HfCp(NMe2)3 adsorbed on fluorinated anatase TiO2(101), with 5.2 terminal F and 5.2 bridging F per nm², coverage 0.86 per nm², intact | r2SCAN+rVV10 (remark: the gap nearly closes, so it's sensitive to the cell and method) | shortest bond length between an Hf atom of the adsorbate and an F atom of the surface 2.23 Å | largest change in hafnium-nitrogen bond length on adsorption 0.116 Å | largest change in hafnium-carbon bond length on adsorption -0.079 Å